Simulation summary

crystal & case & theory & remark & infrared intensity (per cell, field normal to the surface) [km/mol] \\
\hline
otherwise H-terminated Si(001)-2×1 & band of the umbrella of SiH3 bonded to Si (one mode per cell) at the reacting site after the step SiH3CH3(g) → SiH3* + CH3* (at the two atoms of one dimer (bare Si and bare Si)), 2.4 nm² cell & DFT (PBEsol) & not checked against measurements; the product may have lower forms & 96 \\
α-cristobalite SiO2(101) with 4.9 single silanols per nm² & band of the antisymmetric C-H stretch of CH3 bonded to O (6 modes per cell) at the reacting site before the step O-Hf(OMe)3* → O-HfH(OMe)2* + H2C=O (earlier: Hf(OMe)4 monomer binds at O-H and loses OMe as MeOH), 1.6 nm² cell & DFT (PBEsol) & not checked against measurements & 23 \\